First-principles data

1. rhombohedral Ti4VC2N3 [R3m], lead at the titanium position (site 1 of 4), 1 in 16: DFT-r2SCAN substitutional energy 9.57 eV
2. orthorhombic ScInN2 [Pmc21], tin at the scandium position, 1 in 8: DFT (LDA) (remark: doubtful: it includes the strain energy of another functional's geometry) substitutional energy 4.50 eV
3. tetragonal LaY3Ag2 (110) surface [P4/mmm], 5.1 Å film: DFT-PBEsol surface energy per unit area 0.98 J m⁻²
4. orthorhombic YSc2InN4 (110) surface [Imma], 11.5 Å film: DFT-r2SCAN electron affinity (EA) 2.30 eV
5. tetragonal Ba2Pt2InSnGe4 [P4mm]: DFT-HSE06 volume per atom 23.3 Å^3/atom
6. tetragonal Sc5Ru4Rh (110) surface [P4/mmm], 9.0 Å film: HISS (remark: doubtful: it includes the strain energy of another functional's geometry) surface energy per unit area 2.11 J m⁻²
7. trigonal CoPtCu4 [P-3m1]: DFT-PBEsol elastic constant C13 116.9 GPa, elastic constant C33 315.5 GPa, elastic constant C44 59.57 GPa, maximum spin magnetic moment on a single atom 1.595 Bohr magnetons, Poisson's ratio (Voigt–Reuss–Hill average) 0.323, polycrystalline longitudinal elastic wave velocity vl 5.080 km s⁻¹
8. tetragonal Nb2Co2In (100) surface [P4/mbm], 3.5 Å film: r2SCAN+rVV10 N(E) within ~0.2 eV of EF 0.855 states/eV per atom, spin polarisation of the electronic states near the Fermi level 43.72 %, maximum spin magnetic moment on a single atom 1.696 Bohr magnetons
9. Sc4Ir2In [R-3m], Pt substituting for Ir, 1 in 8: PET-MAD-S 1.6 (machine-learned potential) substitutional energy -0.78 eV
10. tetragonal Fe2NiGa [I4/mmm], mercury at the gallium position, 1 in 9: DFT-PBEsol N(E) within ~0.4 eV of EF 0.873 states/eV per atom, spin polarisation of the electronic states near the Fermi level -26.91 %, net spin magnetisation per cell 41.87 Bohr magnetons, maximum spin magnetic moment on a single atom 2.269 Bohr magnetons
11. orthorhombic Ag2CuAl4 [Imm2], neutral aluminum-site vacancy (next to 5 Ag, 3 Al and 4 Cu), 35-atom cell, from the pure elements: r2SCAN+D4 (remark: doubtful: it includes the strain energy of another functional's geometry) E_form 0.91 eV
12. antifluorite Mg2Ge (111) surface, 3.7 Å film: DFT-r2SCAN surface energy per unit area 0.70 J m⁻²
13. tetragonal Cu5GaAl2 [I4/mmm]: DFT-HSE06 N(E) within ~0.2 eV of EF 0.173 states/eV per atom
14. tetragonal TiPtO4 [I41md]: SevenNet-0 (machine-learned potential) arithmetic mean of the Voigt and Reuss shear moduli 61.15 GPa, isotropic Young's modulus in the Voigt–Reuss–Hill (VRH) scheme 166.9 GPa, elastic constant C11 373.1 GPa, elastic constant C12 53.12 GPa, elastic constant C13 169.8 GPa, elastic constant C33 330.2 GPa
15. tetragonal Y4P3Se [I4/mmm], neutral phosphorus self-interstitial, 32-atom cell: OFR2 N(E) within ~0.4 eV of EF 0.253 states/eV per atom
16. Hf2NiCu3Al2 [P3m1], (11-20) surface, 8.3 Å film: r2SCAN+rVV10 (remark: doubtful: it includes the strain energy of another functional's geometry) surface energy per unit area 2.36 J m⁻²
17. Nb2W2Ge3Si5 [Pmm2], As substituting for Ge (site 2 of 3), 1 in 6: rSCAN (remark: doubtful: it includes the strain energy of another functional's geometry) substitutional energy -0.22 eV
18. hexagonal Ca3PdAl3Ge2 [P-62m]: DFT-r2SCAN (remark: doubtful) N(E) within ~0.2 eV of EF 0.392 states/eV per atom
19. tetragonal Ir3Rh2 [I4/mmm], neutral iridium-site vacancy (next to 8 Ir and 4 Rh), 25-atom cell, Rh-rich: optB88-vdW (remark: doubtful: it includes the strain energy of another functional's geometry) E_form 1.38 eV
20. orthorhombic NiV2O6 [Amm2]: mBEEF (remark: doubtful) average electron effective mass 2.21 m0
21. orthorhombic Sr2Pd5Au5 [Pmmm], calcium at the strontium position (next to 6 Au and 12 Pd), 1 in 4: MACE-MPA-0 (machine-learned potential) substitutional energy 0.20 eV
22. cubic Ba2ZrCrO6 [Fm-3m], niobium at the chromium position, 1 in 4: r2SCAN+rVV10 substitutional energy -4.35 eV
23. Hf5ZrC4N2 [C2/m]: DFT-PBEsol enthalpy of formation -1.38 eV per atom
24. L1₂-ordered Pt3Ag, scandium at the silver position, 1 in 8: r2SCAN+SOC N(E) within ~0.4 eV of EF 0.831 states/eV per atom
25. tetragonal VRh3Ga2 [P4/mmm], cadmium at the gallium position, 1 in 8: DFT-PBEsol N(E) within ~0.4 eV of EF 0.617 states/eV per atom
26. tetragonal Cu3AlS4 [I-42m], tellurium at the sulfur position, 1 in 16: HSEsol N(E) within ~0.4 eV of EF 0.467 states/eV per atom
27. LaTlSSe [R3m], (11-20) surface, 10.7 Å film: rMS-RPBEl E_vac − E_VBM 4.11 eV
28. MnS [I-4m2]: optB86b-vdW+U maximum spin magnetic moment on a single atom 4.442 Bohr magnetons; vs expt.: MnS (α, Fm-3m): ordered moment = 5 μB (for Mn, low temperature, neutron diffraction)
29. hexagonal La6GaSb2 (10-10) surface [P-62m], 14.7 Å film: DFT-HSE06 (remark: doubtful: it includes the strain energy of another functional's geometry) surface energy per unit area 0.74 J m⁻²
30. trigonal AlInSi2S6 [P312]: rev-vdW-DF2 enthalpy of formation -0.80 eV per atom
31. Ni2AgIn2, (0001) slab, about 10 Å thick (on the ordered crystal's own axes): DFT-r2SCAN N(E) within ~0.2 eV of EF 0.560 states/eV per atom
32. Au8Ag, (110) slab, about 12 Å thick ({100} on the underlying cubic axes), with Pd for the outermost Au: DFT-PBEsol work function 5.15 eV